Calculated properties

We ran r²SCAN+U on CsMgUF6 (Imma) and found that its Mg–F nearest-neighbor distance is 1.98 angstrom, its U–F nearest-neighbor distance is 2.35 angstrom and its Cs–F nearest-neighbor distance is 3.04 angstrom.